Simulation summary

According to r²SCAN, ScCo2 [Fd-3m] (no spin) has a modulus of rigidity of 71.6 GPa and an E of 189 GPa. According to r²SCAN, PtSi3P2 [P1] has a bulk modulus B0 of 134 GPa. According to r²SCAN, the (012) surface of TaRhGe [Pnma] has an E_vac − EF of 4.44 eV. At the G0W0 from r2SCAN (with r2SCAN's spin-orbit coupling added) level, MgHgSn2As4 [No. 82] shows a calculated G0W0+SOC direct band gap of 0.31 eV and a lowest direct bandgap relative to the fundamental bandgap (one-shot GW with spin-orbit interaction) of 0.00 eV.